When an N vacancy near the interface of SiO2 on the polar faces of Al0.25Ga0.75N (3.9 Å into the Al0.25Ga0.75N from interface 1, the metal face, (0001), of Al0.25Ga0.75N against SiO2, at a site bonded to 2 Al + 2 Ga) is calculated with HISS (remark: one site in one model; includes a wider rearrangement of the stack; not converged with the cell's size; an unsure charge correction; the same calculation in HSE06 missed its lab check), the effective correlation energy U for defect charge q = +2 is -0.10 eV.
When interstitial carbon near the interface of nitridated SiO2 on 4H-polytype SiC(11-20) (d = 0.9 Å into 4H-SiC (interface 2), q = +2: 1 C + 2 Si bonded, q = -2: 4 Si bonded) is calculated with r²SCAN (remark: one site in one model; the defect moves or rebonds away from this site; not converged with the cell's size; the same calculation in HSE06 missed its lab check), the effective correlation energy U for defect charge q = 0 is 1.16 eV and the effective correlation energy U for defect charge q = -1 is -0.41 eV.
We ran HSE on interstitially incorporated Ge close to where the HfO2/SiO2 stack meets a strained Si0.75Ge0.25(001) layer pseudomorphic to Si (0.9 Å into the Si0.75Ge0.25 from interface 4, the lower (001) face of Si0.75Ge0.25 against SiO2, bonded to 3 O at charge +2, bonded to 2 Si at charge -1) (remark: one site in one model; its depth differs with its charge; this method missed its lab check) and found that its effective correlation energy U for defect charge q = +1 is -0.03 eV.
We ran r²SCAN on O_i point defect near the interface of a-Al2O3 on a-InGaZnO4 (within amorphous InGaZnO4, 4.4 Å off interface 1, attached to 2 O in charge state q = +2, to 2 Ga and 1 Zn in charge state q = -2) (remark: one site in one model; includes a wider rearrangement of the stack; the defect moves or rebonds away from this site; its depth differs with its charge; the same calculation in HSE06 missed its lab check) and found that its effective correlation energy U for defect charge q = +1 is -0.20 eV.